Q: What does r2SCAN+rVV10 give for Ti2Au5As2 (P-1)?
A: The density ρ is 13.00 g/cm^3, the E_compound − E_competing phases is 65 meV per atom, the atomisation energy per atom is 4.31 eV per atom and the density of states at the Fermi energy is 0.45 per eV per atom.

Task: estimate the r2SCAN+U result for Mg2FeV4O2(PO4)4(OH)2 (P-1).
Answer: shear modulus μ 69 GPa and tensile modulus 177 GPa

Task: estimate the r2SCAN+rVV10 result for KTl₈SbTe₆ (I4/m, No. 87).
Answer: compression modulus 23 GPa

Q: What does r2SCAN+U give for CoFeSc2GaO7 (P63mc)?
A: The magnetic moment per atom is 0.00 μB/atom.

Q: What does r2SCAN give for Nb₃Mn₃AlSi₂ (P-62m, No. 189)?
A: The average volume per atom is 15.0 Å³ per atom.

Q: What does r2SCAN give for a (001) slab of SmTc₂Si₂ (I4/mmm, No. 139)?
A: The work function is 2.49 eV.

Q: What does HSE06 give for Cs₁₂Pb₁₂B₁₂Se₃₇ (P1, No. 1)?
A: The theoretical E_g is 2.72 eV.

Task: estimate the r2SCAN result for Hf₂IrCu (Fm-3m, No. 225).
Answer: density ρ 14.84 g/cm^3, E_compound − E_competing phases 61 meV per atom, atomisation energy per atom 6.54 eV per atom and density of states at the Fermi energy 0.65 per eV per atom

Q: What does r2SCAN give for Mn₂FeGa (I4/mmm, No. 139)?
A: The theoretical E_g is 0.00 eV.

Q: What does r2SCAN give for Cu2GeO5 (R-3m)?
A: The average volume per atom is 11.6 Å³ per atom.

Q: What does r2SCAN+U give for NiHf2O6 (Pbcn)?
A: The theoretical E_g is 1.01 eV.

Q: What does HSE06 give for Ba₅Ti₄Ge(BO₃)₁₀ (R-3, No. 148)?
A: The theoretical E_g is 4.37 eV.

Task: estimate the r2SCAN result for CaMoO₃ (Pbcm, No. 57).
Answer: largest transfer integral within the frontier d-band manifold 0.439 eV, energy spread of the frontier d-orbital levels 0.15 eV, frontier d-band width W 3.15 eV and dimensionality of the strong-hopping network 3

Task: estimate the r2SCAN result for Ti₃Nb₂Sb (P-1, No. 2) (remark: the magnetic order is undecided).
Answer: largest site-resolved magnetic moment 0.33 Bohr magnetons, magnetisation μ_0M 0.09 T, magnitude of the spin polarisation of the Fermi-level density of states 7 % and energy change from FM to the most stable non-FM ordering 2 meV per magnetic atom

Task: estimate the r2SCAN+rVV10 result for BaScAlTe4 (I-4).
Answer: magnetic moment per atom 0.00 μB/atom

Q: What does r2SCAN give for Ba₃Mn₃O₇ (Cc, No. 9)?
A: The largest site-resolved magnetic moment is 3.56 Bohr magnetons, the magnetisation μ_0M is 0.00 T and the energy change from FM to the most stable non-FM ordering is -114.6 meV per magnetic atom.

Task: estimate the r2SCAN result for Cu3Ge (P63/mmc).
Answer: density ρ 8.83 g/cm^3, atomisation energy per atom 3.87 eV per atom and density of states at the Fermi energy 0.254 per eV per atom

Task: estimate the r2SCAN result for Mn3MoN4 (P63/mmc).
Answer: largest site-resolved magnetic moment 3.58 Bohr magnetons, magnetisation μ_0M 0.00 T, magnitude of the spin polarisation of the Fermi-level density of states 0.00 % and energy change from FM to the most stable non-FM ordering -179 meV per magnetic atom

Task: estimate the r2SCAN+U result for MnF3 (Pm-3m).
Answer: formation energy per atom -2.75 eV per atom
Measurements on MnF3 (C2/c) find a formation enthalpy of -1071 kJ/mol (298.15 K).

Q: What does r2SCAN give for SrCu₂F₆ (P2₁/c, No. 14)?
A: The largest site-resolved magnetic moment is 0.74 Bohr magnetons, the magnetisation μ_0M is 0.00 T and the energy change from FM to the most stable non-FM ordering is -22 meV per magnetic atom.

Q: What does r2SCAN give for perovskite LaRhO₃ (species: H2O O2)?
A: The energy liberated on incorporation of H₂O is 0.87 eV per molecule, the H₂O uptake by weight in the first reaction step is 12.4 %, the energy liberated on incorporation of O₂ is 1.53 eV per molecule and the O₂ uptake by weight in the first reaction step is 3.7 %.

Task: estimate the r2SCAN result for a (001) slab of Y₄N₂Se₂S (C2/m, No. 12).
Answer: surface energy 0.90 J/m2

Q: What does r2SCAN+rVV10 give for Co₅Al₂Te₃ (P6₃mc, No. 186)?
A: The theoretical E_g is 0.00 eV.

Task: estimate the r2SCAN result for AuInGa₂O₆ (I4/mcm, No. 140).
Answer: magnetic moment per atom 0.00 μB/atom